Computed values

Pd4AuIn (C2/m), (100) surface, 12.6 Å film; r²SCAN; density of states N(E) averaged over approximately EF ± 0.2 eV 0.454 states/eV per atom
Hf2Zn (100) (#139), 8.0 Å film; HSE; WF 3.58 eV
Sc5SeS5 (P-1), (010) surface, 5.5 Å film; WC; density of states N(E) averaged over approximately EF ± 0.2 eV 0.376 states/eV per atom
D019 WCo3, point defect Si(Co), 1 in 18; r²SCAN; lattice parameter a 5.066 Å; c-axis lattice parameter 4.122 Å; mean distance between the dopant and its 12 nearest neighbours 2.544 Å; lattice volume change on a per-atom basis 0.556 %
wurtzite-stannite Cu2HgSiS4, point defect As(Cu), 1 in 8; r²SCAN (remark: doubtful: the cells may differ in a second way, such as a distortion that only some of them made, so their differences needn't come from the stated change); mean distance between the dopant and its 4 nearest neighbours 2.534 Å
Hf5Fe4Al (#123); PET-OMat-S (machine-learned potential); G_Hill 57.86 GPa; modulus of elasticity (Hill average) 152.9 GPa; single-crystal elastic constant C11 239.9 GPa; single-crystal elastic constant C12 78.39 GPa; single-crystal elastic constant C13 118.1 GPa; single-crystal elastic constant C33 178.8 GPa
Mg5PtZn4 (#123), point defect Li(Mg) (next to 6 Mg and 8 Zn), 1 in 20; PET-OMat-S (machine-learned potential); energy of substitution -0.24 eV
Pt6Al5In3Si (R3); HSE; cell volume per atom 17.1 Å^3/atom
AgCo2NiF8, (010) film, about 10 Å thick (on the ordered crystal's own axes), with H for the outermost F; r²SCAN; density of states N(E) averaged over approximately EF ± 0.2 eV 0.201 states/eV per atom; degree of spin polarisation around EF -36.25 %; largest single-site spin moment (m_max) 2.842 μ_B
FeSi-type PdGa (001), 12.2 Å film; r2SCAN+D3(BJ)-ATM; density of states N(E) averaged over approximately EF ± 0.2 eV 0.268 states/eV per atom
In2Ga6Se7S, Te substituting for Se (site 1 of 7) in a sheet, 1 in 14; HSE; energy of substitution 0.53 eV
H2FePO5 (#15), point defect N(O) (next to 2 H), 5% N; B3LYP (remark: not the ground state); computed largest energy gap near the Fermi level 1.806 eV; computed HOMO-LUMO energy gap ΔEHL 1.806 eV; total magnetization of the cell 19 μ_B; largest single-site spin moment (m_max) 4.123 μ_B